formula; system; theory; remark; result
otherwise H-terminated Si(110); band of the bend of SiH bonded to Ge and two Si (2 modes per cell) at the reacting site before the step GeH3* → GeH* + H2(g) (at two bonded surface atoms (Ge-GeH3 and Ge-H)), 1.3 nm² cell; rev-vdW-DF2; not checked against measurements; infrared intensity (per cell, field normal to the surface) 1.1 km/mol
OH-terminated α-cristobalite SiO2(101) with 4.9 single Si-OH groups per nm²; band of the O-H stretch of hydrogen-bonded OH bonded to Hf and Si (one mode per cell) at the reacting site before the step O-HfCl3* + N2H4 → O-HfCl2(NHNH2)* + HCl (earlier: HfCl4 binds at O-H and loses Cl as HCl), 1.6 nm² cell; DFT (PBEsol); "not checked against measurements; rough, from few k-points"; infrared intensity (per cell, summed over both in-plane directions) 870 km/mol
(0001) surface of β-Si3N4 bearing 6.0 NH2 and 6.0 NH per square nanometer; band of the antisymmetric N-H stretch of weakly hydrogen-bonded NH2 bonded to Si (one mode per cell) at the reacting site after the step N-H* + SiMe2(NMe2)2 → N-SiMe2(NMe2)* + HNMe2, 1.5 nm² cell; DFT (PBEsol); "not checked against measurements; the product may have lower forms"; infrared intensity (per cell, field normal to the surface) 15 km/mol